Calculations on Y2NiZnO6 (R-3, No. 148) with PBEsol yield a Hill shear modulus of 49.96 GPa, a polycrystalline Young's modulus (Hill) of 135.8 GPa, an elastic tensor component C11 of 277.4 GPa, an elastic tensor component C12 of 150.7 GPa and an elastic tensor component C13 of 94.74 GPa.
With HSE06, we obtain for CdZn3Se2Te2 (P3m1, No. 156) a unit cell dimension a of 4.246 Å, a unit-cell edge length c of 14.09 Å, a volumetric mass density of 5.447 g/cm³, a mean nearest-neighbour distance of 2.567 Å and a shortest interatomic distance of 2.470 Å.
With HSE06+D3(BJ), we obtain for a neutral vacancy on the sulfur sublattice (site 3 of 4) in Hf3VS8 (P2/m, No. 10) (supercell size: 24 atoms, reference: pure elements) (remark: doubtful: it includes the strain energy of another functional's geometry) a defect formation enthalpy ΔHf of 4.40 eV.
Calculations on Nb4AuAlC2 (P-6m2, No. 187) with PET-OMat-S (machine-learned potential) yield an elastic tensor component C44 of 83.22 GPa, a Poisson's ratio (Voigt–Reuss–Hill average) of 0.293, a polycrystalline longitudinal elastic wave velocity vl of 5.718 km s⁻¹, a transverse elastic wave velocity in the polycrystal of 3.092 km s⁻¹ and a ΘD (elastic) of 415.9 K.
With BEEF-vdW, we obtain for In substituting for Ti in Ba2TiO4 (P21/c) (1 in 4) a total magnetization of the cell of 0.999 μB and a maximum local spin moment of 0.466 μB.
Calculations on a neutral rhodium-on-cadmium antisite defect in spinel CdRh2O4 (cell size N_atoms = 28) with mBJ yield a total magnetization of the cell of 3 μB and a maximum local spin moment of 2.335 μB.
Calculations on an atomically thin sheet of AgC4N3 (silver tricyanomethanide) (Ima2, No. 46) (2L) with HISS yield a calculated lowest direct band-gap energy E_dir of 5.158 eV and a direction-averaged hole mass mh (harmonic mean) of 3.966 m_e.
Calculations on Cu5GaAl2(100) surface (I4/mmm, No. 139) (10.5 Å thick film) with HSE06 yield a density of states within about 0.2 eV of the Fermi energy of 0.224 states/eV per atom.
With r²SCAN, we obtain for a neutral H interstitial in Co8Ge (I4/mmm) (27-atom cell, Co-rich) a defect formation enthalpy ΔHf of 0.41 eV.
With TM, we obtain for a gallium atom occupying a germanium lattice site (site 2 of 3) in Y2Pt3NiGe4 (C222, No. 21) (substituted fraction x = 1/12) (remark: doubtful: it includes the strain energy of another functional's geometry) a substitution energy E_sub of -0.28 eV.
Calculations on Pb3Hg3SeTe2S3 (Cm, No. 8) with PBEsol (remark: doubtful) yield a direction-averaged hole mass mh (harmonic mean) of 0.666 m_e.
With PBEsol, we obtain for In2Sn5(100) surface (Immm, No. 71) (5.0 Å thick film) a mean nearest-neighbour distance of 3.112 Å and a shortest interatomic distance of 3.017 Å.
With LDA, we obtain for CuAgHgSiS4 (I-4, No. 82) a calculated bandgap of 0.46 eV.
Calculations on Mo2STe3 (Pmn21) with evGW0@r²SCAN yield a calculated bandgap of 0.96 eV.
Calculations on CsCaHClF (Pmmm, No. 47) with PET-MAD-S 1.6 (machine-learned potential) (remark: doubtful: the cell and its end members may not have kept one structure) yield an energy relative to the composition-weighted average of CsCaHF2 and CsCaHCl2 in their P4/mmm forms of 52.02 meV per atom.
Calculations on the (010) surface of MgHg2Te3 (Cc) (6.9 Å film) with HSE06 yield a surface energy of 0.25 J/m^2.